LDA gives tetragonal P42/nmc HfO2 with Sc substituting 12.5% of the cation sites and charge-compensating vacancies on 3.12% of the O sites (clamped to the polar phase's (001) plane at +2% biaxial strain, in its own lowest orientation, one quasi-random Hf28Sc4O62 cell) (remark: not checked against measurements; the tetragonal cell is distorted, and is tetragonal only on average) a mean optical permittivity of 4.98.
PBE0-D3(BJ)/SMD//B3LYP-D4 with no outer waters predicts that the aqueous conversion of [In(C2O4)(OH)(H2O)3] (octahedral, singlet, ligand bound by 2 carboxyl O) to [In(C2O4)(OH)(H2O)2] (trigonal bipyramidal, singlet, ligand bound by 2 carboxyl O) (balanced by liquid water; ligand, in any protonation state: oxalate) (remark: not checked against measurements) has a standard Gibbs energy change at 25 °C of 16.0 kJ/mol.
ωB97M-V//r²SCAN+rVV10 gives Sn(NMe2)4 adsorbed on amorphous SiO2 with 4.1 Si-CH3 per nm² (coverage 0.69 per nm², intact) (remark: not checked against measurements; one small patch, and a learned potential made the glass) an adsorption energy (negative if bound) of -0.88 eV.
r²SCAN gives an In atom (neighbours O at 2.03, 2.14, 2.18 and 2.25 Å; nearest metal Zn at 2.96 Å; 1.88 Å from the defect) with the most spin in its sphere at an O vacancy (charge +1; the missing O was bonded to 2 In and 2 Zn; nearest metals In at 1.9 Å, In at 2.2 Å, Zn at 2.4 Å, Zn at 3.1 Å and Zn at 3.6 Å) in a-InGaZnO4 at a low density of 5.53 g/cm³ (remark: a learned potential made the glass; this form is never the stable one in HSE06) a net s spin on the atom (in its PAW sphere) of 0.084 electrons, a net p spin on the atom (in its PAW sphere) of 0.066 electrons and a net d spin on the atom (in its PAW sphere) of 0.007 electrons.
r²SCAN predicts that an In atom (bonded to 6 O; 3.93 Å from the defect) at an O vacancy (charge 0; the missing O was bonded to 2 In and 2 Ga; nearest metals Ga at 1.5 Å, Ga at 1.7 Å, In at 2.3 Å, In at 2.4 Å and Ga at 3.4 Å) in amorphous In-Ga-Zn oxide (In:Ga:Zn = 4:1:1) (remark: such values missed their lab check, which had only other elements; a learned potential made the glass; the structure isn't a minimum in HSE06; the sign means little, as η is near 1) has a quadrupole coupling C_Q of ¹¹⁵In of 212 MHz and a field-gradient asymmetry η of 0.93.
r²SCAN+rVV10 gives the 6-cation-layer free-standing (10-10) slab of hexagonal wurtzite ZnO (P63mc) (2×1 cell, with 5 H2O taken up on each face per 34 Å² cell) (remark: not checked against measurements) an effective coordination number in cation layer 1 (counted from the surface, mean of both faces) of 4.0, an effective coordination number in cation layer 2 (counted from the surface, mean of both faces) of 4.0 and an effective coordination number in cation layer 3 (counted from the surface, mean of both faces) of 4.0.
r²SCAN ΔSCF gives a Ga atom (neighbours O at 1.94, 1.96, 1.99 and 1.99 Å; H at 1.60 Å; nearest metal Ga at 2.96 Å; 1.6 Å from the defect) at interstitial H (charge -1; as H on metal; nearest metals Ga at 1.6 Å, In at 2.5 Å, Ga at 3.0 Å, Ga at 3.2 Å and Ga at 3.5 Å) in amorphous In-Ga oxide (In:Ga = 1:5) (remark: not checked against measurements; a learned potential made the glass; usually not the lowest form at this charge; without the cell's charged background, about 0.2 eV higher per unit of positive charge) a core-level Ga 2p binding-energy shift (relative to its element's mean in the defect-free film) of -0.55 eV.
r²SCAN with HSE06 band edges gives a sulfur atom occupying an oxygen lattice site in monoclinic ZrO2 (on the 4e site with 3 Zr + 1 O neighbours at a mean 2.21 Å) (remark: the host's gap may be too narrow; the carriers probably lie mostly on the host's atoms) a transition level above valence band (+2/0) of 2.04 eV and a transition level below conduction band (+2/0) of 3.17 eV.
r²SCAN gives the 13 O atoms (those within 4 Å of the defect) at interstitial H (charge -1; as H on metal; nearest metals Ga at 1.6 Å, In at 1.9 Å, Ga at 2.7 Å, Zn at 3.1 Å and Ga at 3.2 Å) in amorphous In-Ga-Zn-O (In:Ga:Zn = 2:2:1) (remark: not checked against measurements; a learned potential made the glass; usually not the lowest form at this charge; without the cell's charged background, about 0.2 eV higher per unit of positive charge) a mean initial-state O 1s binding-energy shift (relative to the same atoms without the defect) of -0.18 eV.
detailed balance with unit sticking on RPBE//rev-vdW-DF2 predicts that CH2NH* on the Mo/N-terminated β-Mo2N(001) surface (remark: the same calculation in rev-vdW-DF2 missed its lab check on binding energies) has a log10 of the desorption rate constant in s⁻¹ (200 °C) of 2.2, a log10 of the desorption rate constant in s⁻¹ (300 °C) of 4.9 and a log10 of the desorption rate constant in s⁻¹ (400 °C) of 6.8.
GGA-PBEsol predicts that Al/F co-doped SrHfO3 perovskite (1 Al replacing Hf and 1 F replacing O per 8 f.u.) (lowest arrangement found, stress-free, space group P1) (remark: not checked against measurements) has a lowest zone-center optical phonon (40-atom cell, no LO-TO splitting) of 63 cm-1 and a highest zone-center optical phonon (40-atom cell, no LO-TO splitting) of 826 cm-1.
TASK predicts that N_Si at a Si dangling-bond site backed by three Si atoms near the Si(001)/HfO2 interface (0.7 Å into the Si from interface 2, the lower (001) face of Si against HfO2) (remark: one site in one model; a metastable level in HSE06; its depth differs with its charge; the same calculation in HSE06 missed its lab check) has a transition level above valence band of Si (-1/-2) of 0.63 eV.
ωB97M-V/SMD//B3LYP-D4 with no outer waters predicts that the aqueous conversion of [In(C4H3O4)(OH)(H2O)4]⁺ (octahedral, singlet, ligand bound by 1 carboxyl O, protonated at carboxyl O) to [In(C4H3O4)(OH)(H2O)5]⁺ (pentagonal bipyramidal, singlet, ligand bound by 1 carboxyl O, protonated at carboxyl O) (balanced by liquid water; ligand, in any protonation state: maleate) (remark: not checked against measurements) has a standard Gibbs energy change at 25 °C of 14.0 kJ/mol.
LAK on r²SCAN geometries predicts that a Ga atom (neighbours O at 1.85, 1.86, 1.87 and 1.90 Å; nearest metal Zn at 3.00 Å; 4.74 Å from the defect) at an O vacancy (charge +1; the missing O was bonded to 1 Ga and 2 Zn; nearest metals Ga at 1.8 Å, Zn at 2.0 Å, Zn at 2.4 Å, Zn at 3.5 Å and Zn at 3.7 Å) in amorphous In-Ga-Zn oxide (In:Ga:Zn = 1:1:2) (remark: not checked against measurements; a learned potential made the glass; the isotropic part lacks core polarization; this form is never the stable one in HSE06) has an isotropic ⁶⁹Ga hyperfine coupling of 21.8 MHz, a principal ⁶⁹Ga hyperfine value (smallest in size) of 20.2 MHz, a principal ⁶⁹Ga hyperfine value (middle in size) of 20.4 MHz and a principal ⁶⁹Ga hyperfine value (largest in size) of 24.8 MHz.
TASK gives V_O–H complex near the a-Al2O3/a-InGa3Zn2O8 interface (4.9 Å into the amorphous InGa3Zn2O8 from interface 1) (remark: one site in one model; a metastable level in HSE06; the passivant doesn't stay bonded at the defect; the same calculation in HSE06 missed its lab check) a transition level above valence band of amorphous InGa3Zn2O8 (+2/+1) of 1.29 eV.
r²SCAN+rVV10 predicts that wurtzite AlN with Ge on 12.5% of the cation sites and compensating vacancies on 4.17% of the cation sites (stress-free, one quasi-random Al40Ge6N48 cell) has a density of 3.618 g/cm³, an effective polar phonon frequency (perpendicular to c) of 647 cm-1 and an effective polar phonon frequency (along c) of 587 cm-1.